HSE06 gives Rb5CuCl6 (C2/m, monoclinic) a calculated minimum direct band gap of 4.21 eV and a calculated band gap with SOC of 4.15 eV. r2SCAN+rVV10 predicts that NpCl4F (I4/m, tetragonal) has a calculated minimum direct band gap of 1.25 eV and a calculated band gap with SOC of 1.20 eV. HSE06 gives AgHgPuO5 (C2/c) a calculated minimum direct band gap of 1.91 eV. HSE06 gives TaMo2O8 (Cm) a calculated minimum direct band gap of 2.03 eV. HSE06 predicts that BiTiNbO6 (P1) has a calculated minimum direct band gap of 3.77 eV, a calculated band gap with SOC of 3.40 eV and a calculated minimum direct band gap with spin-orbit coupling of 3.62 eV. HSE06 predicts that KErSnCl6 (P312, trigonal) (remark: 4f levels left out) has a calculated minimum direct band gap of 4.80 eV, a calculated band gap with SOC of 4.62 eV and a calculated minimum direct band gap with spin-orbit coupling of 4.63 eV. HSE06 predicts that LiSrGaP2 (C2/m) has a calculated minimum direct band gap of 1.58 eV and a calculated band gap with SOC of 1.43 eV. r²SCAN predicts that alpha-Na2PtO3 has a calculated minimum direct band gap of 2.00 eV and a calculated band gap with SOC of 1.88 eV.